Computed values

HfSnO4 (P2/m), temperature: 300 by Boltzmann equation in PET-MAD, on a structure that the potential relaxed and DFT didn't -> average lattice thermal conductivity at room temperature from the Boltzmann transport equation with a machine-learned potential 19.70 W m-1 K-1, lattice thermal conductivity along the most conductive direction at room temperature from the Boltzmann transport equation with a machine-learned potential 25.03 W m-1 K-1, lattice thermal conductivity along the least conductive direction at room temperature (BTE, machine-learned potential) 15.25 W m-1 K-1, lattice thermal conductivity anisotropy ratio κ_max/κ_min at room temperature (BTE, machine-learned potential) 1.64, directionally averaged lattice thermal conductivity κL of the isotopically pure crystal at room temperature from the phonon BTE with an ML potential 20.07 W m-1 K-1, mean frequency-normalised phonon linewidth at room temperature from MLIP-based Boltzmann transport 1.09 %
Y3NiRh2 (Pnma) by r2SCAN -> mean atomic volume 20.9 Å³ per atom
CuAu-ordered Ga0.5Al0.5N, temperature: 300, mass of: Ga, mass: 27.0 by Boltzmann equation in r2SCAN, with Ga's mass set to 27 -> orientation-averaged phonon thermal conductivity at room temperature from the Boltzmann transport equation using r²SCAN and a modified mass for one element 236.52 W m-1 K-1, maximum directional κL at room temperature from the r2SCAN phonon Boltzmann transport equation with one element's mass modified 239.77 W m-1 K-1, r2SCAN BTE phonon thermal conductivity κph in the direction of poorest heat conduction at room temperature, with one element assigned a different mass 230.02 W m-1 K-1, lattice thermal conductivity anisotropy κ_max/κ_min at room temperature with one element's mass changed (BTE, r2SCAN) 1.04, direction-averaged κL at room temperature without isotope scattering (r2SCAN phonon BTE, modified atomic mass for one element) 246.94 W m-1 K-1, average phonon linewidth-to-frequency ratio at room temperature from the r2SCAN Boltzmann transport equation with the mass of one element modified 0.20 %
Ca2GeTeO7 (Imma) by HSE06 -> net magnetization 0.00 Bohr magnetons per atom
Na3TaNb2O6 (P-6m2, #187), temperature: 300 by r2SCAN -> lattice thermal conductivity along the most conductive direction at room temperature (BTE, r2SCAN) 40.53 W m-1 K-1, Tr(κL)/3 of the isotopically pure material at room temperature (BTE, r2SCAN functional) 28.36 W m-1 K-1, r2SCAN BTE 4ph share of heat-carrying phonon scattering at room temperature 6.5 %, phonon mean free path at which the normalized cumulative κL reaches 0.5 (BTE with r2SCAN, T = 300 K) 47.1 nm, lattice thermal conductivity along the a axis at room temperature from the Boltzmann transport equation with r2SCAN 40.53 W m-1 K-1, lattice thermal conductivity along the b axis at room temperature (BTE, r2SCAN) 40.53 W m-1 K-1
Cs6TlGaSb4 (P21/m, #11), temperature: 300, mass of: Ga, mass: 204.4 by Boltzmann equation in r2SCAN, with Ga's mass set to 204.4 -> orientation-averaged phonon thermal conductivity at room temperature from the Boltzmann transport equation using r²SCAN and a modified mass for one element 0.18 W m-1 K-1, maximum directional κL at room temperature from the r2SCAN phonon Boltzmann transport equation with one element's mass modified 0.21 W m-1 K-1, r2SCAN BTE phonon thermal conductivity κph in the direction of poorest heat conduction at room temperature, with one element assigned a different mass 0.12 W m-1 K-1, lattice thermal conductivity anisotropy κ_max/κ_min at room temperature with one element's mass changed (BTE, r2SCAN) 1.79, direction-averaged κL at room temperature without isotope scattering (r2SCAN phonon BTE, modified atomic mass for one element) 0.18 W m-1 K-1, average phonon linewidth-to-frequency ratio at room temperature from the r2SCAN Boltzmann transport equation with the mass of one element modified 7.70 %
tungsten disilicide (C222, #21) by PBEsol -> enthalpy of formation -0.43 eV per atom [experiment: WSi2 (I4/mmm): formation enthalpy -92.885 kJ/mol, or -0.32089 eV/atom]
PdGeSe (Pca21, #29), temperature: 300, grain: 50 by Boltzmann equation in PET-MAD, on a structure that the potential relaxed and DFT didn't -> average lattice thermal conductivity at room temperature from the Boltzmann transport equation with a machine-learned potential 11.69 W m-1 K-1, lattice thermal conductivity along the most conductive direction at room temperature from the Boltzmann transport equation with a machine-learned potential 13.20 W m-1 K-1, lattice thermal conductivity along the least conductive direction at room temperature (BTE, machine-learned potential) 9.90 W m-1 K-1, lattice thermal conductivity anisotropy ratio κ_max/κ_min at room temperature (BTE, machine-learned potential) 1.33, directionally averaged lattice thermal conductivity κL of the isotopically pure crystal at room temperature from the phonon BTE with an ML potential 12.33 W m-1 K-1, mean frequency-normalised phonon linewidth at room temperature from MLIP-based Boltzmann transport 0.41 %
RbPt2Cd3 (P6/mmm, #191) by r2SCAN -> mean atomic volume 24.7 Å³ per atom
Mg3Al8Si3P14 (P1, #1) by PBEsol -> enthalpy of formation -0.50 eV per atom
ErMn2H6 (F-43m, #216), element: Mn by harmonic phonons (r2SCAN, with PBEsol+U's Born charges) -> lowest optical phonon frequency ω_opt(Γ) in r2SCAN (< 0 if imaginary) 124 cm^-1, r2SCAN maximum zone-center phonon frequency without the nonanalytic correction 1787 cm^-1, lowest cell-doubling phonon frequency (r2SCAN, negative if imaginary) 75 cm^-1, frequency of the leading phonon instability in r²SCAN (negative, 0 if no mode is unstable) 0 cm^-1, phonon cutoff frequency from r2SCAN 1815 cm^-1, r²SCAN mean phonon frequency 767 cm^-1
LaTiTaO6 (P312, #149) by r2SCANh -> mean atomic volume 13.5 Å³ per atom